## (-111)-oriented monoclinic ZrO<sub>2</sub> after surface hydroxylation (4.5 × 10¹⁴ OH/cm² in bridging sites), surface Zr atom (bonded to 6 O, and to O of the adsorbate; 1.8 Å below the adsorbate-free surface's top heavy atom) beside reacted acetylacetone (enol) (split into C5H7O2 (on Zr) and H (on O)), surface concentration Γ = 0.75 nm⁻²
r2SCAN ΔSCF on r2SCAN+rVV10 geometries results
remark: its lab check passed, but had no case like this; its calibration, in a metal, may not carry over; other products may be lower; less sure for a transition metal in a compound
core-level Zr 3d5/2 binding energy (from the vacuum level of the adsorbate-free surface, calibrated to one measured line): 186.22 eV